When the reactant-side complex (gas-phase protolysis, WO(OH)2Cl2 + H2O → WO(OH)3Cl + HCl) (multiplicity: singlet) is calculated with PBE0-D3(BJ)//ωB97X-D3(BJ) (remark: not checked against measurements), the enthalpy minus the summed enthalpies of the isolated reactants, all at 298 K is -47.1 kJ/mol.

We ran r2SCAN-D4//ωB97X-D3(BJ) on the product complex of the gas-phase oxygen transfer Rh(acac)(cod) + N2O → RhO(acac)(cod) + N2 (singlet; acac: acetylacetonate, cod: 1,5-cyclooctadiene) (remark: not checked against measurements; spin-contaminated) and found that its enthalpy minus the summed enthalpies of the isolated reactants, all at 298 K is 43.5 kJ/mol.

We ran ωB97M-V//ωB97X-D3(BJ) on the product complex for the gas-phase ligand-exchange reaction VCl4 + AlI3 → VCl3I + AlClI2 (doublet spin state) (remark: not checked against measurements) and found that its enthalpy minus the summed enthalpies of the isolated reactants, all at 298 K is -57.2 kJ/mol.

When the product complex of the gas-phase abstraction Pt(CH3)2(CO)2 + O → Pt(CH2)(CH3)(CO)2 + OH (triplet) is calculated with PBE0-D3(BJ)//ωB97X-D3(BJ) (remark: not checked against measurements), the enthalpy minus the summed enthalpies of the isolated reactants, all at 298 K is -62.3 kJ/mol.

When the product complex for the gas-phase ligand-exchange reaction SiBr4 + Al(C2H5)3 → SiBr3CH2CH3 + Al(C2H5)2Br (multiplicity: singlet) is calculated with PW6B95-D3(BJ)//ωB97X-D3(BJ) (remark: not checked against measurements), the enthalpy minus the summed enthalpies of the isolated reactants, all at 298 K is -164.5 kJ/mol.

When an intermediate of the gas-phase ligand exchange Ta((CH3)3CN)(N(CH3)2)3 + SiH2Cl2 → TaH((CH3)3CN)(N(CH3)2)2 + SiHCl2N(CH3)2 (singlet, with both the old and the new bonds, off the path) is calculated with PW6B95-D3(BJ)//ωB97X-D3(BJ) (remark: not checked against measurements), the enthalpy minus the summed enthalpies of the isolated reactants, all at 298 K is -40.8 kJ/mol.

We ran ωB97M-V//ωB97X-D3(BJ) on the reactant complex of the gas-phase reaction Mo(MeCp)(CO)(NO) + Si(OH)(CH3)(OSiH3)2 → MoH(OSi(CH3)(OSiH3)2)(MeCp)(CO)(NO) (singlet; second reactant: a molecular model of a silanol beside a methyl; surface modeled: a low-k organosilicate) (remark: not checked against measurements) and found that its enthalpy minus the summed enthalpies of the isolated reactants, all at 298 K is -174.1 kJ/mol.

We ran PBE0-D3(BJ)//ωB97X-D3(BJ) on the reactant-side complex (gas-phase protolysis, Nb(CH3O)5 + HCOOH → Nb(CH3O)4(HCOO) + CH3OH) (multiplicity: singlet) (remark: not checked against measurements) and found that its enthalpy minus the summed enthalpies of the isolated reactants, all at 298 K is -38.5 kJ/mol.

When an intermediate species in the gas-phase formation of Ti(SiHCl2)Cl3 from TiCl4 and SiHCl via insertion (off-pathway species, S = 0, with both reactant-side and product-side bonds) is calculated with PBE0-D3(BJ)//ωB97X-D3(BJ) (remark: not checked against measurements), the enthalpy minus the summed enthalpies of the isolated reactants, all at 298 K is -87.2 kJ/mol.

When the product complex of the gas-phase ligand exchange HfF4 + In(CH3)3 → Hf(CH3)F3 + In(CH3)2F (singlet) is calculated with ωB97M-V//ωB97X-D3(BJ) (remark: not checked against measurements), the enthalpy minus the summed enthalpies of the isolated reactants, all at 298 K is -76.0 kJ/mol.

We ran PBE0-D3(BJ)//ωB97X-D3(BJ) on the reactant complex of the gas-phase abstraction RhH(CO)4 + F → Rh(CO)4 + HF (doublet) (remark: not checked against measurements) and found that its enthalpy minus the summed enthalpies of the isolated reactants, all at 298 K is -143.3 kJ/mol.

We ran r2SCAN-D4//ωB97X-D3(BJ) on the reactant complex of the gas-phase abstraction Ru(Me-amd)2(CO)2 + OH → Ru(CH3NC(CH3)NCH2)(Me-amd)(CO)2 + H2O (doublet; Me-amd: N,N'-dimethylacetamidinate) (remark: not checked against measurements) and found that its enthalpy minus the summed enthalpies of the isolated reactants, all at 298 K is -52.1 kJ/mol.

When the initial complex of MoO(CH3)Cl3 with Al(CH3)3 on the gas-phase ligand-exchange pathway to MoO(CH3)2Cl2 + Al(CH3)2Cl (multiplicity: singlet) is calculated with r2SCAN-D4//ωB97X-D3(BJ) (remark: not checked against measurements), the enthalpy minus the summed enthalpies of the isolated reactants, all at 298 K is -35.3 kJ/mol.

We ran ωB97M-V//ωB97X-D3(BJ) on the reactant complex of the gas-phase abstraction Ti(CH3)2Cp2 + O → Ti(CH2)(CH3)Cp2 + OH (spin triplet) (remark: not checked against measurements) and found that its enthalpy minus the summed enthalpies of the isolated reactants, all at 298 K is -7.2 kJ/mol.

When the pre-reaction complex of the gas-phase protolysis InCl3 + CH3CH(CH3)OH → In(CH3CH(CH3)O)Cl2 + HCl (multiplicity: singlet) is calculated with r2SCAN-D4//ωB97X-D3(BJ) (remark: not checked against measurements), the enthalpy minus the summed enthalpies of the isolated reactants, all at 298 K is -101.4 kJ/mol.

We ran r2SCAN-D4//ωB97X-D3(BJ) on the reactant-side complex (gas-phase protolysis, Al(CH3)2Cl + PH3 → Al(CH3)2(PH2) + HCl) (multiplicity: singlet) (remark: not checked against measurements) and found that its enthalpy minus the summed enthalpies of the isolated reactants, all at 298 K is -52.5 kJ/mol.

When the exit-channel complex of the gas-phase HfF4 + SiHCl3 → Hf(SiCl3)F3 + HF silylation (multiplicity: singlet) is calculated with PBE0-D3(BJ)//ωB97X-D3(BJ) (remark: not checked against measurements), the enthalpy minus the summed enthalpies of the isolated reactants, all at 298 K is 139.1 kJ/mol.

We ran r2SCAN-D4//ωB97X-D3(BJ) on the reactant complex of the gas-phase reaction MoCp2 + SiH(OSiH3)3 → MoH(Si(OSiH3)3)Cp2 (triplet; second reactant: a molecular model of a hydride; surface modeled: silica) (remark: not checked against measurements) and found that its enthalpy minus the summed enthalpies of the isolated reactants, all at 298 K is -22.1 kJ/mol.

We ran PBE0-D3(BJ)//ωB97X-D3(BJ) (ωB97X-V for some structures) on the initial complex of MoHCl4 with BH3 on the gas-phase ligand-exchange pathway to MoH2Cl3 + BH2Cl (doublet spin state) (remark: not checked against measurements) and found that its enthalpy minus the summed enthalpies of the isolated reactants, all at 298 K is -88.7 kJ/mol.

When the reactant complex of the gas-phase abstraction Nb((CH3)3CN)(N(CH3)2)3 + CH3 → Nb((CH3)3CN)(CH3NCH2)(N(CH3)2)2 + CH4 (doublet spin state) is calculated with ωB97M-V//ωB97X-D3(BJ) (remark: not checked against measurements), the enthalpy minus the summed enthalpies of the isolated reactants, all at 298 K is -8.8 kJ/mol.

When an intermediate minimum on the potential energy surface for the gas-phase ligand exchange Hf(CH3)2Cl2 + Al(CH3)3 → Hf(CH3)3Cl + Al(CH3)2Cl (off-pathway species, S = 0, with both reactant-side and product-side bonds) is calculated with ωB97M-V//ωB97X-D3(BJ) (remark: not checked against measurements), the enthalpy minus the summed enthalpies of the isolated reactants, all at 298 K is -55.9 kJ/mol.

When the product complex of the gas-phase protolysis NiCp(NO) + CH3OH → Ni(CH3O)(NO) + CpH (multiplicity: singlet) is calculated with r2SCAN-D4//ωB97X-D3(BJ) (remark: not checked against measurements; spin-contaminated), the enthalpy minus the summed enthalpies of the isolated reactants, all at 298 K is 91.7 kJ/mol.

When the reactant complex of the gas-phase ligand exchange NbH3Cp2 + AlH3 → NbH4Cp + AlH2Cp (multiplicity: singlet) is calculated with ωB97M-V//ωB97X-D3(BJ) (remark: not checked against measurements), the enthalpy minus the summed enthalpies of the isolated reactants, all at 298 K is -86.8 kJ/mol.

When the reactant complex of the gas-phase insertion RhCl3 + SiHCl → Rh(SiHCl2)Cl2 (singlet) is calculated with r2SCAN-D4//ωB97X-D3(BJ) (remark: not checked against measurements; a ground state's spin is unsure), the enthalpy minus the summed enthalpies of the isolated reactants, all at 298 K is -119.3 kJ/mol.

When the initial complex of VCl4 with Zn(C2H5)2 on the gas-phase ligand-exchange pathway to V(C2H5)Cl3 + Zn(C2H5)Cl (doublet spin state) is calculated with PBE0-D3(BJ)//ωB97X-D3(BJ) (remark: not checked against measurements), the enthalpy minus the summed enthalpies of the isolated reactants, all at 298 K is -18.3 kJ/mol.

We ran PBE0-D3(BJ)//ωB97X-D3(BJ) on the product complex for the gas-phase ligand-exchange reaction TiH2F2 + SiH4 → TiH3F + SiH3F (multiplicity: singlet) (remark: not checked against measurements) and found that its enthalpy minus the summed enthalpies of the isolated reactants, all at 298 K is 50.9 kJ/mol.

When the product complex of the gas-phase protolysis Ni(EtCp)2 + CH3OH → Ni(CH3O)(EtCp) + EtCpH (triplet; EtCpH: 1-ethylcyclopentadiene) is calculated with PW6B95-D3(BJ)//ωB97X-D3(BJ) (remark: not checked against measurements), the enthalpy minus the summed enthalpies of the isolated reactants, all at 298 K is 57.2 kJ/mol.

We ran PBE0-D3(BJ)//ωB97X-D3(BJ) on the reactant-side complex (gas-phase protolysis, RhCl(CO)2 + CH3CH2OH → Rh(CH3CH2O)(CO)2 + HCl) (multiplicity: singlet) (remark: not checked against measurements) and found that its enthalpy minus the summed enthalpies of the isolated reactants, all at 298 K is -119.1 kJ/mol.

When the product complex of the gas-phase abstraction Rh(EtCp)(CO)2 + O → Rh(cyclo[C(CH2CH2)CHCHCHCH])(CO)2 + OH (triplet) is calculated with PW6B95-D3(BJ)//ωB97X-D3(BJ) (remark: not checked against measurements), the enthalpy minus the summed enthalpies of the isolated reactants, all at 298 K is -76.8 kJ/mol.

We ran PW6B95-D3(BJ)//ωB97X-D3(BJ) on the product complex of the gas-phase ligand exchange Sb(N(CH3)2)3 + Al(CH3)3 → Sb(N(CH3)2)2(CH3) + Al(N(CH3)2)(CH3)2 (multiplicity: singlet) (remark: not checked against measurements) and found that its enthalpy minus the summed enthalpies of the isolated reactants, all at 298 K is -198.1 kJ/mol.

When the product complex for the gas-phase ligand-exchange reaction SiHCl3 + In(CH3)3 → SiHCl2CH3 + In(CH3)2Cl (multiplicity: singlet) is calculated with PBE0-D3(BJ)//ωB97X-D3(BJ) (remark: not checked against measurements), the enthalpy minus the summed enthalpies of the isolated reactants, all at 298 K is -119.2 kJ/mol.

We ran r2SCAN-D4//ωB97X-D3(BJ) on the initial complex of NbI5 with Al(CH3)2Cl on the gas-phase ligand-exchange pathway to NbClI4 + Al(CH3)2I (multiplicity: singlet) (remark: not checked against measurements) and found that its enthalpy minus the summed enthalpies of the isolated reactants, all at 298 K is -32.9 kJ/mol.